V4W (I4/m) / DFT-PBEsol / K0 219 GPa
Pt (Fm-3m) / DFT-PBEsol / intrinsic resistivity at 300 K 8 micro-ohm cm [lab value: resistivity 10.7 μΩ cm (293 K)]
MgCN2 (R-3m), -1% biaxial strain in the (0001) plane / DFT (r2SCAN) / strain perpendicular to the (0001) plane 0.294 %
CsRb2Au3As2 (R-3m) / MS0 / atomic volume 32 Å³/atom
Hf2WSe2Te4 (P3m1) / rVV10 / atomic volume 28 Å³/atom
In2TaAsO8 (Cmmm) / DFT (r2SCAN) / mass density 7.293 g/cm³ / average nearest-neighbour interatomic distance 1.915 Å / a-axis length 6.592 Å / b 6.844 Å / lattice parameter c 6.192 Å / average distance from the In site to its 6 nearest neighbors 2.141 Å
RuIn3 (P4_2/mnm), +1.6% uniaxial strain along [110] / DFT-PBEsol / strain energy Es 2.300 meV per atom / uniaxial normal stress (compression negative) 2.069 GPa
BaFeZnF6 (P312) / M05-2X / magnetic moment per atom 0.4 μB/atom
SrMgPdGe2 (I-4m2), +3% shear strain between [100] and [001] / hybrid DFT (HSE06) / computed VBM–CBM gap 0.0 eV
Cd3Zn2Se2Te3 (R3m) / hybrid DFT (HSE06) (remark: doubtful: it includes the strain energy of another functional's geometry) / formation enthalpy -0.7 eV atom⁻¹
RbAlSe2 (R-3m) / DFT-PBEsol (remark: doubtful: two programs disagree under PBEsol) / conduction-band effective mass 0.17 m0
TaSeS (P2/m), on the lattice of PtSeS / rVV10 / DOS within ~0.4 eV of EF 0.671 states/eV per atom
Ta3Nb (Cmcm) / r²SCAN-L / DOS within ~0.2 eV of EF 1.329 states/eV per atom
ZrIr2In (Fm-3m) / HSEsol / computed VBM–CBM gap 0.0 eV
alpha-tungsten trioxide (P4/nmm), -3.6% biaxial strain in the (100) plane, other dimensions held / DFT (r2SCAN) / maximum zone-centre phonon frequency ω_max of the modelled cell 1148 1/cm / strain energy Es 46.85 meV per atom / half-trace of the in-plane stress tensor (compression negative) -16.73 GPa
TaGa (Cmcm) / MS0 / computed VBM–CBM gap 0.0 eV
Cu5Ge (Cmmm) / PBEsol+D3(BJ) / DOS within ~0.2 eV of EF 0.307 states/eV per atom
BaZn2GaSi (I4mm) / PET-OMat-S (machine-learned potential) / formation enthalpy -0.3 eV atom⁻¹
Ca2Pt2Ga (Immm) / WC / computed VBM–CBM gap 0.0 eV
Ta3NbW2C3 (P3m1) / TM / formation enthalpy -0.5 eV atom⁻¹
Cu3AsSe4 (P-43m) / DFT (LDA) / DOS within ~0.4 eV of EF 0.455 states/eV per atom / maximum zone-centre phonon frequency ω_max of the modelled cell 230.2 1/cm
RbLa2TlSe4 (P-6m2) / PET-MAD-S 1.6 (machine-learned potential) / lowest Γ-point phonon frequency excluding acoustic modes (imaginary reported as negative) 30.76 1/cm
InGaSbAs (Pmc2_1) / PET-OMat-S (machine-learned potential) (remark: metallic, and in good metals electrons carry most of the heat; the lattice part leaves out scattering by electrons, so may be too high) / average lattice thermal conductivity at 300 K 9.862 W/m-K / direction-averaged lattice contribution to the thermal conductivity at 300 K with every element isotopically pure 9.919 W/m-K
Cu2ZnSiO4 (I-4) / hybrid DFT (HSE06) (remark: doubtful) / computed minimum direct band gap 1.396 eV